First-principles data

Compound, Space group, Method, Density of states within about 0.2 eV of the Fermi level [states/eV per atom], Spin polarisation near the Fermi level [%], Largest spin moment on one atom [μB]
BaCo₆As₂, "P4/mmm, #123", DFT (r2SCAN), 0.717, -55.46, 2.021